Crystal & Symmetry & Theory & ⟨m_e*⟩ (G₀W₀) [mₑ] \\
\hline
TiZr3Ba4O12 & P4/mmm, tetragonal & G₀W₀@r2SCAN, with spin-orbit coupling where it matters, averaged at 300 K, over all directions & 0.855 \\
GeSi3 & P-4m2 & G₀W₀@r2SCAN, with spin-orbit coupling where it matters, averaged at 300 K, over all directions & 0.38 \\